{"formula": "gaseous Hf(SiH3)(NMe2)3", "case": "name: tris(dimethylamido)(silyl)hafnium", "xc": "r²SCAN-D4//ωB97X-D3(BJ)", "remark": "not checked against measurements", "vertical ionization energy [eV]": 7.33, "adiabatic ionization energy [eV]": 7.26}